Simulation summary

Q: What does DFT (r2SCAN) give for Ag<sub>3</sub>O<sub>12</sub>V<sub>4</sub> in P1?
A: The share of the equilibrium shape on its main form of face is 30 %.

Q: What does DFT (r2SCAN) give for Ba<sub>3</sub>IrO<sub>6</sub> in C2/m?
A: The share of the equilibrium shape on its main form of face is 33 % and the formation energy of a 5 nm particle is -2.115 eV per atom.

Task: estimate the r²SCAN+rVV10 result for ordered Hf<sub>0.5</sub>Ti<sub>0.5</sub>N in P4/mmm (remark: 96% if the elements aren't told apart).
Answer: share of the equilibrium shape on its main form of face 63 %

Task: estimate the r²SCAN+rVV10 result for Cd<sub>3</sub>InY<sub>4</sub> in R-3m (remark: 56% if the elements aren't told apart).
Answer: share of the equilibrium shape on its main form of face 28 %

Q: What does DFT (r2SCAN) give for Eu<sub>4</sub>O<sub>5</sub>Sr in I4/m (remark: 100% if the elements aren't told apart)?
A: The share of the equilibrium shape on its main form of face is 67 %.

Q: What does DFT (PBEsol) give for ordered Hg<sub>0.8</sub>Cd<sub>0.2</sub>Se in I-4m2 (remark: 68% if the elements aren't told apart)?
A: The share of the equilibrium shape on its main form of face is 34 %.

Task: estimate the DFT (r2SCAN) result for AlPdSc<sub>2</sub> in P4/mmm (remark: 64% if the elements aren't told apart).
Answer: share of the equilibrium shape on its main form of face 50 %

Q: What does r²SCAN+rVV10 give for ErNd<sub>5</sub>S<sub>8</sub> in I-4 (remark: 71% if the elements aren't told apart)?
A: The share of the equilibrium shape on its main form of face is 25 %.

Q: What does r²SCAN+rVV10 give for Sc3Sb2Te in Immm (remark: 96% if the elements aren't told apart)?
A: The share of the equilibrium shape on its main form of face is 62 %.

Q: What does DFT (r2SCAN) give for InNb<sub>6</sub>Ta in R-3m (remark: 68% if the elements aren't told apart)?
A: The share of the equilibrium shape on its main form of face is 36.7 %.

Q: What does DFT (r2SCAN) give for CNZr<sub>4</sub> in C2/m (remark: 64% if the elements aren't told apart)?
A: The share of the equilibrium shape on its main form of face is 45 %.

Q: What does r²SCAN+rVV10 give for In<sub>6</sub>Mg<sub>2</sub>Sn in C2/m (remark: 53% if the elements aren't told apart)?
A: The share of the equilibrium shape on its main form of face is 27 %.

Task: estimate the DFT (r2SCAN) result for Co<sub>4</sub>Fe<sub>2</sub>GaSi in R-3m (remark: 71% if the elements aren't told apart).
Answer: share of the equilibrium shape on its main form of face 36 %

Task: estimate the DFT (r2SCAN) result for MgN<sub>5</sub>Ti<sub>4</sub> in Immm (remark: 100% if the elements aren't told apart).
Answer: share of the equilibrium shape on its main form of face 67.2 %

Q: What does DFT (r2SCAN) give for Co<sub>2</sub>Fe<sub>5</sub> in R-3m (remark: 45% if the elements aren't told apart)?
A: The share of the equilibrium shape on its main form of face is 24 %.

Task: estimate the r²SCAN+rVV10 result for Au<sub>5</sub>Pr<sub>2</sub>Zn<sub>5</sub> in Cmmm (remark: 25% if the elements aren't told apart).
Answer: share of the equilibrium shape on its main form of face 16 %

Q: What does DFT (r2SCAN) give for GeSe<sub>3</sub>Y<sub>4</sub> in I4/mmm (remark: 98% if the elements aren't told apart)?
A: The share of the equilibrium shape on its main form of face is 66 %.

Task: estimate the r²SCAN+rVV10 result for N<sub>6</sub>Ti<sub>5</sub>Zn in C2/m (remark: 96% if the elements aren't told apart).
Answer: share of the equilibrium shape on its main form of face 64 %

Q: What does r²SCAN+rVV10 give for In<sub>2</sub>Pt<sub>3</sub>Sb in Cmcm (remark: 42% if the elements aren't told apart)?
A: The share of the equilibrium shape on its main form of face is 30 %.

Q: What does r²SCAN+rVV10 give for Ho5BeS4 in I4/m (remark: 83% if the elements aren't told apart)?
A: The share of the equilibrium shape on its main form of face is 49 %.

Q: What does r²SCAN+rVV10 give for Ba2SrTi2O7 in I4mm?
A: The share of the equilibrium shape on its main form of face is 46 %, the elongation of the equilibrium shape is 1 and the formation energy of a 5 nm particle is -3.303 eV per atom.

Q: What does DFT (r2SCAN) give for clinopyroxene ZnSiO3 in C2/c?
A: The share of the equilibrium shape on its main form of face is 23 %.

Task: estimate the r²SCAN+rVV10 result for ordered GaTe<sub>0.25</sub>Se<sub>0.75</sub> in Cm.
Answer: share of the equilibrium shape on its main form of face 73 % and elongation of the equilibrium shape 1.01

Q: What does r²SCAN+rVV10 give for Tc<sub>2</sub>Ti<sub>3</sub>Zn in P4/mmm (remark: 29% if the elements aren't told apart)?
A: The share of the equilibrium shape on its main form of face is 23 %.

Task: estimate the r²SCAN+rVV10 result for Ac<sub>5</sub>BaSe<sub>8</sub> in I-4 (remark: 51% if the elements aren't told apart).
Answer: share of the equilibrium shape on its main form of face 21 %

Q: What does DFT (r2SCAN) give for O<sub>4</sub>RuZn in P2/c?
A: The share of the equilibrium shape on its main form of face is 23.5 %, the mean surface energy of the equilibrium shape is 0.67 J/m², the formation energy of a 5 nm particle is -1.067 eV per atom and the sphericity of the equilibrium shape is 0.91.

Task: estimate the DFT (r2SCAN) result for Fe5Ge in P-3m1 (remark: 43% if the elements aren't told apart).
Answer: share of the equilibrium shape on its main form of face 27 %

Q: What does DFT (r2SCAN) give for Ir<sub>3</sub>Mg<sub>2</sub>Ta in Cmmm (remark: 66% if the elements aren't told apart)?
A: The share of the equilibrium shape on its main form of face is 40 %.

Q: What does DFT (r2SCAN) give for Sc5TiN6 in C2/m (remark: 100% if the elements aren't told apart)?
A: The share of the equilibrium shape on its main form of face is 67 %.

Q: What does DFT (r2SCAN) give for Fe<sub>7</sub>Ni<sub>3</sub> in C2/m (remark: 58% if the elements aren't told apart)?
A: The share of the equilibrium shape on its main form of face is 20 %.

Task: estimate the DFT (r2SCAN) result for AsS<sub>5</sub>Sc<sub>6</sub> in C2/m (remark: 100% if the elements aren't told apart).
Answer: share of the equilibrium shape on its main form of face 67 %

Q: What does r²SCAN+rVV10 give for FeGaMn<sub>4</sub> in C2/m (remark: 47% if the elements aren't told apart)?
A: The share of the equilibrium shape on its main form of face is 25 %.